Calculated properties

1. rhombohedral Ti3RuTe6 in #148: r²SCAN calculated band gap 0.00 eV
2. tetragonal Rb10O3Br4 in #139: HSE06 calculated band gap 1.68 eV